Calculated properties

BaAg2GeSeS3 in P1 / r2SCAN and r2SCAN+rVV10 (remark: signs depend on the cell's orientation) / r32 Pockels coefficient -1.70 pm/V / r31 Pockels coefficient -1.35 pm/V / r13 Pockels coefficient 1.10 pm/V / r51 Pockels coefficient 0.94 pm/V / r23 Pockels coefficient -0.85 pm/V / r52 Pockels coefficient -0.57 pm/V
monoclinic Mg3PdO2(BO3)2 in C2/m, no. 12, temperature: 300 K / r2SCAN / third-order anharmonic force in classically sampled thermal configurations as a percent of the harmonic force 13 / percentage contribution of four-phonon processes to the scattering of heat-carrying phonons 5 / percent of lattice heat conduction due to interband phonon tunneling 1
monoclinic Sr6Y2Al4O15 in C2, no. 5, electron transport / HSE06 + spin-orbit coupling / S at carrier concentration 1e+18 cm⁻³ and T = 300 K -383 μV K⁻¹ / S at carrier concentration 1e+19 cm⁻³ and T = 300 K -195 μV K⁻¹ / S at carrier concentration 1e+20 cm⁻³ and T = 300 K -59 μV K⁻¹
monoclinic LaTaO4 in P2/c, no. 13, temperature: 300 K / r2SCAN / wavenumber below which vibrational modes carry 50% of the heat current 61 1/cm / wavenumber below which vibrational modes carry 90% of the heat current 267 1/cm
Mg(HSeO3)2 in P21/c / r2SCAN / temperature coefficient of the valence band edge at 300 K (fixed lattice) 0.58 meV/K / zero-point renormalization of the valence band maximum at fixed lattice parameters 371 meV / VB edge energy shift ΔEv at 300 K excluding lattice expansion 481 meV
SbSe2 in C2/m / r2SCAN+rVV10 / Sb-projected ⟨ωph⟩ 103 1/cm / Se-projected ⟨ωph⟩ 130 1/cm
triclinic C5H12CuIN2S in P-1, no. 2, p-type transport / r2SCAN + spin-orbit coupling (remark: The holes are so heavy that they may hop rather than move in bands, which the calculation assumes) / S at carrier concentration 1e+18 cm⁻³ and T = 900 K 780 μV K⁻¹ / S at carrier concentration 1e+19 cm⁻³ and T = 900 K 582 μV K⁻¹ / S at carrier concentration 1e+20 cm⁻³ and T = 900 K 383 μV K⁻¹ / S at carrier concentration 1e+21 cm⁻³ and T = 900 K 180 μV K⁻¹
monoclinic BiAsSe3 in P21/m, no. 11, electron transport / r2SCAN + spin-orbit coupling (remark: The undoped crystal's own electrons and holes change the coefficient by 10 μV/K or more up to 10¹⁹ per cm³ at 600 K and up to 10²⁰ at 900 K, and the second set's often at heavier doping and lower temperature too. Those values hang on the gap, and on giving electrons and holes the same relaxation time. r2SCAN usually makes a gap too narrow. HSE06 gives these bands a gap of 0.67 eV) / S at carrier concentration 1e+18 cm⁻³ and T = 600 K -227 μV K⁻¹ / S at carrier concentration 1e+19 cm⁻³ and T = 600 K -340 μV K⁻¹ / S at carrier concentration 1e+20 cm⁻³ and T = 600 K -186 μV K⁻¹ / S at carrier concentration 1e+21 cm⁻³ and T = 600 K -88 μV K⁻¹
orthorhombic Cd2ZnSe2S in Cmc21, no. 36 / r2SCAN + spin-orbit coupling / σa/τ (undoped, 900 K) 0.00059 ×10¹⁸ per Ω m s / relaxation-time-normalized electrical conductivity of the undoped crystal parallel to the b axis at 900 K 0.00056 ×10¹⁸ per Ω m s / conductivity-to-relaxation-time ratio (undoped, c direction, 900 K) 0.00058 ×10¹⁸ per Ω m s
cubic MgTiIrGa in F-43m, no. 216, temperature: 300 K / r2SCAN / wavenumber below which vibrational modes carry 50% of the heat current 56 1/cm / wavenumber below which vibrational modes carry 90% of the heat current 116 1/cm
rhombohedral Cd5SeS4 in R3m, no. 160, electron transport / HSE06 + spin-orbit coupling / peak relaxation-time-normalized power factor at 300 K 1.6 ×10¹⁰ W/(m K² s) / peak relaxation-time-normalized power factor at 600 K 4.4 ×10¹⁰ W/(m K² s) / peak relaxation-time-normalized power factor at 900 K 8.2 ×10¹⁰ W/(m K² s)
monoclinic K3NdAs2S8 in C2/c, no. 15 / r2SCAN+rVV10 / averaged K self-IFC 27 N/m / averaged Nd self-IFC 132 N/m / averaged As self-IFC 331 N/m / averaged S self-IFC 122 N/m